Computed values

bare MgO(100), surface Mg atom (bonded to 5 O, and to F of the adsorbate; 2.2 Å below the adsorbate-free surface's top heavy atom) beside reacted F2 (split into 2 × F (on Mg)), coverage 0.71 per nm²; PBEsol ΔSCF on r2SCAN+rVV10 geometries (remark: its lab check passed, but had no case like this; its calibration, in a metal, may not carry over; other products may be lower); core-level Mg 2p3/2 binding energy (from the vacuum level of the adsorbate-free surface, calibrated to one measured line): 53.13 eV